Computed values

FrK2H3 (space group P-3m1), (11-20) facet, 4.1 Å film
functional: DFT-PBEsol
surface energy σ: 0.21 J/m2

RuIn2BiO8 (space group Cmmm), neutral O vacancy (V(O)) (next to 1 Bi, 1 In and 1 Ru), 24-atom cell, from the pure elements
functional: MACE-MPA-0 (machine-learned potential)
defect formation energy: 1.75 eV

Cd2Sn2PSb3 (space group C2), neutral Sn vacancy (V(Sn)), 32-atom cell, from the pure elements
functional: DFT-r2SCAN
remark: doubtful: it includes the strain energy of another functional's geometry
defect formation energy: 1.10 eV

Pb3GeO8 (space group P2)
functional: DFT-r2SCAN
crystal density: 9.058 g/cm^3
average nearest-neighbor distance: 2.000 Å
unit cell dimension a: 4.859 Å
b: 5.847 Å
unit-cell parameter c: 5.311 Å
conventional-cell β: 92.63 deg